Calculated properties

- RuAl(110)/FE-Hf0.5Zr0.5O2(001) (Pca2_1)/RuAl(110) junction at zero bias (short circuit), 8 cation planes thick, ordered alloy, CsCl-type RuAl strained to fit the film, abrupt single-domain model, polarization counted from cubic fluorite, with 1/2 H added for each outermost cation at its top interface: spin-polarized r2SCAN+rVV10 on geometries relaxed without spin (remark: not checked against measurements) ΔE (Pup state minus P_down state) 0.04 J/m²
- InGaZnO4 (amorphous, low density, 4.75 g/cm³), O atom (neighbours Zn at 2.03 Å (which has 5 O), In at 2.04 Å (4 O), In at 2.13 Å (5 O); 2.52 Å from the defect) at an O vacancy (charge +2; the missing O was bonded to 3 In; nearest metals In at 2.2 Å, In at 2.3 Å, In at 2.6 Å, Ga at 3.3 Å and Zn at 3.7 Å), broadening width 1 eV, energies corrected to reproduce the experimental peak in ZnO: LAK with a full core hole on r2SCAN geometries (remark: not checked against measurements; a learned potential made the glass; includes a lasting rearrangement of the glass) O K-edge absorption intensity at the top of peak 1 of 5 (as a cross section) 0.32 Mb, oxygen K-edge photoabsorption cross section at peak 2 of 5 0.82 Mb, maximum cross-section of the 3rd of 5 peaks in the O K-edge absorption spectrum 0.79 Mb, photoabsorption cross-section σ at O K-edge peak 4 of 5 0.64 Mb, photoabsorption cross-section σ at O K-edge peak 5 of 5 0.52 Mb
- lone F ad-atom on Ir(100): transition-state theory on RPBE with r2SCAN+rVV10's prefactor (remark: the same calculation in r2SCAN+rVV10 missed its lab check on barriers) single-path hopping rate in the most favourable direction at 25 °C 4.9e+10 s⁻¹, single-path hopping rate in the most favourable direction at 100 °C 1.4e+11 s⁻¹
- a-In–Ga–Zn–O with cation ratio In:Ga:Zn = 5:1:6, O atom (of a hydroxyl; neighbours In at 2.23 Å (which has 6 O), In at 2.30 Å (6 O), In at 2.48 Å (6 O); H at 0.974 Å; 0.97 Å from the defect) at interstitial H (charge +1; as a hydroxyl; nearest metals In at 2.6 Å, Zn at 2.7 Å, In at 2.8 Å, In at 2.8 Å and Ga at 2.9 Å): r2SCAN ΔSCF (remark: a learned potential made the glass; without the cell's charged background, about 0.2 eV higher per unit of positive charge) O 1s chemical shift in binding energy, referenced to the average of all O sites in the defect-free film 1.47 eV
- diffusion of the interstitial O along the coincidence interface of Al-terminated θ-CuAl2(001) with two sheets of graphene, matched at 3:20 surface cells, rotated by 15°, graphene strained by 3.5% and -0.4%: r2SCAN+rVV10 (remark: the same calculation in r2SCAN missed its lab check; an idealized interface) segregation energy relative to the same defect in bulk CuAl2 (negative = favourable) -0.52 eV
- Cu(111) (clean surface), surface Cu atom (bonded to 9 Cu, and to N of the adsorbate; 0.2 Å above the adsorbate-free surface's top heavy atom; one of 3 alike) beside reacted Sn(NMe2)4 (split into C6H18N3Sn (on Cu) and C2H6N (on Cu)), adsorbed at an areal density of 0.67/nm²: PBEsol ΔSCF on r2SCAN+rVV10 geometries (remark: its lab check passed, but had no case like this; other products may be lower) Cu 2p3/2 core-level binding energy (CLBE, Fermi-level reference, aligned to one measured peak) 932.48 eV, EB(Cu 2p3/2) − EB(substrate Cu 2p3/2) -0.33 eV
- ordered In0.5Al0.5P (P-4m2), Fe interstitial: hybrid DFT (HSE06) d_min(Fe–P), q = +2 2.39 Å, d_min(Fe–P), q = +1 2.29 Å, d_min(Fe–P), q = 0 2.33 Å
- Si3H8* → SiH3SiH2SiH2* + H* elementary reaction on Si-terminated CoSi2 ((111) facet) with 3.4 ethylcyclopentadienyl groups per nm² preadsorbed, lateral cell area: 1.49 nm²: RPBE//rev-vdW-DF2 (remark: the layer has a lower arrangement that the search missed; the barrier may be too high, as the path starts above the reactants' lowest state) ETS relative to the gas-phase reactant 2.78 eV
- ordered Mg0.125Zn0.875Se (F-43m), Zn-site B, ordered-alloy host, Wyckoff position 24g, coordinated by 4 Se atoms (mean bond length 2.46 Å): DD-RSH-CAM (remark: a charge may not be stable; a further charge may be stable; this method missed its lab check) highest stable charge state 1 e, minimum stable charge state -1 e
- intermediate of the gas-phase ligand exchange MoO2(acac)2 + BH3 → MoH(O)2(acac) + BH2OC(CH3)(CHC(CH3)(O)), singlet, with both the old and the new bonds; acac: acetylacetonate: ωB97M-V//ωB97X-D3(BJ) (remark: not checked against measurements) ΔH_298 with respect to the isolated reactants -38.2 kJ mol⁻¹
- rhombohedral LaAlO3 (R-3c), Ca on La's site next to Ca on La's site, in its lowest form at each charge: DFT (r2SCAN) (remark: rough, as the host's stress is far from linear; not checked against measurements) P_min (q = 0), lowest principal value of the elastic dipole tensor Pij (P > 0 for expansion) -8.3 eV, intermediate principal elastic dipole component, charge 0 (sign convention: positive = expansive) 1.7 eV, largest principal value of the elastic dipole tensor in charge state 0 (positive for lattice expansion) 3.0 eV
- TaN (P-6m2), free-standing 1.3 nm thick (0001) film, 9 atomic layers, both faces Ta-terminated, with 6.7 H atoms/nm² adsorbed in an ordered layer on the top face, 300 K, current along [11-20]: RPBE on rescaled r2SCAN geometries (remark: not checked against measurements; a slightly lower magnetic state may exist) ballistic conductance per width G/W at -0.2 eV relative to the Fermi level 6.77 G₀/nm, ballistic conductance per width G/W at -0.1 eV relative to the Fermi level 5.95 G₀/nm, ballistic conductance per width G/W at +0.1 eV relative to the Fermi level 4.42 G₀/nm, ballistic conductance per width G/W at +0.2 eV relative to the Fermi level 4.11 G₀/nm
- CH3C(CH2)CH2 surface species on a NiAl(100) slab with aluminum termination: rev-vdW-DF2 (remark: this method missed its lab check) E_form using CH4 gas and H2 gas as references 1.84 eV
- MgZnSe2 (P-4m2), Pt on Mg's site, an ordered alloy: r2SCAN+rVV10 with HSE06 band edges (remark: spin-orbit coupling matters here, and is left out; less sure for a partly filled d or f shell; the host's gap may be too narrow) (+1/0) defect level above the top of the valence band 0.97 eV, (+1/0) defect level below the bottom of the conduction band 1.97 eV, (0/-1) defect level above the top of the valence band 1.91 eV, (0/-1) defect level below the bottom of the conduction band 1.03 eV, (-1/-2) defect level above the top of the valence band 2.64 eV, (-1/-2) defect level below the bottom of the conduction band 0.30 eV
- gaseous TeF4, name: tellurium tetrafluoride: binary-encounter-Bethe (BEB) theory on Hartree-Fock orbitals with an ωB97M-V threshold (remark: this method missed its lab check) peak value of the total electron ionisation cross-section Q_ion 6.96 Å²
- Mg on Hf's site near the interface of monoclinic HfO2(001) on amorphous SiO2, 1.2 Å into monoclinic HfO2 from interface 2, site bonded to 7 O: hybrid DFT (HSE06) (remark: one site in one model; this method missed its lab check) vertical -1→-2 transition level above the VBM of monoclinic HfO2 3.52 eV, Franck-Condon relaxation energy in charge state -2 after the vertical transition from -1 1.76 eV, vertical -2→-1 transition level above the VBM of monoclinic HfO2 0.41 eV, Franck-Condon relaxation energy in charge state -1 after the vertical transition from -2 1.35 eV, configuration-coordinate difference ΔQ between the -1 and -2 charge states 3.9 amu^½ Å
- amorphous In-Ga-Zn oxide (In:Ga:Zn = 4:1:1), O atom (bonded to 1 In, 1 Ga and 1 Zn; 3.35 Å from the defect) at an O vacancy holding one H (charge +1; as H on metal; the missing O was bonded to 2 In, 1 Ga and 1 Zn; nearest metals Ga at 1.9 Å, In at 2.3 Å, Zn at 2.5 Å, In at 2.7 Å and In at 3.9 Å): HSE06 on r2SCAN geometries (remark: such values missed their lab check; a learned potential made the glass) ¹⁷O quadrupole coupling constant (C_Q) 6.07 MHz
- Ni2Si (Pnma), Sc diffusing by the vacancy mechanism, replacing nickel, paired with a nickel vacancy, b the shortest and c the longest axis: optB86b-vdW on r2SCAN geometries (remark: not checked against measurements; activation energies built on it missed their lab check) Em along [100] 1.87 eV, upper bound on the migration barrier within the (001) plane 1.95 eV, upper bound on the migration barrier for three-dimensional diffusion 2.12 eV, maximum saddle-point energy of the dopant-moving jumps, with the lowest dopant–vacancy pair as zero 1.95 eV
- In in place of one Si atom in the top plane of the Si/Ti-terminated Ti5Si3(0001) surface, In relaxes off the site: rev-vdW-DF2 (remark: this method missed its lab check on pure metals) In-on-Si defect formation energy E_f (chemical potentials: gas-phase InH3 − 3/2 H2 for In, elemental solid for Si) -1.02 eV
- the reaction Al(Me-amd)* → Al* + Me-amd* on Co(0001), Me-amd: N,N'-dimethylacetamidinate: r2SCAN+rVV10//rev-vdW-DF2 (remark: this method puts whole depositions too far uphill) ΔE_rxn (species adsorbed separately) 1.00 eV
- gaseous GeMeF2, name: difluoro(methyl)germanium: binary-encounter-Bethe (BEB) theory on G0W0 levels//ωB97X-D3(BJ) (remark: not checked against measurements) energy of the electron-impact ionisation cross-section maximum 90 eV
- a single Nb adatom at an A step (with a square microfacet) of Ni(111): RPBE (remark: the same calculation in r2SCAN+rVV10 missed its lab check on metal adatoms; one such structure, met by chance) ΔE_ads relative to the free atom, after incorporation into or rearrangement of the surface -6.416 eV
- ZnO, O-site N adjacent to Zn-site In, global-minimum configuration found for each charge state: HSEsol (remark: not checked against measurements) relaxation volume for q = +1, EF at the VBM 9.3 Å^3, relaxation volume for q = +1, EF at the CBM 11.6 Å^3, slope of defect formation energy vs. (001) biaxial tensile strain, charge state +1, Fermi level at VBM -156 meV/%, rate of change of the formation energy with uniaxial-stress tensile strain along [100], q = +1, Fermi energy at the valence band edge, lowest value over orientations -48 meV/%, formation energy change per unit tensile strain under [100] uniaxial stress, highest value over orientations, q = +1, EF at the valence band maximum -40 meV/%
- short-circuited TiN(111)/Hf0.5Zr0.5O2(001)/TiN(111) capacitor with a polar Pca2_1 film and N-terminated electrodes, 8 cation planes thick, ordered alloy, rock-salt TiN strained to fit the film, abrupt single-domain model, polarization counted from cubic fluorite, with 1 O added for each outermost cation at its top interface, polarized away from the top interface: r2SCAN+rVV10 (remark: not checked against measurements; an electrode reconstructed) P⊥ (E = 0, mid-film structure, vs. cubic fluorite) 59.3 μC/cm2, mid-film ε⊥ (vs. bulk clamped to the film's in-plane lattice) -0.4 %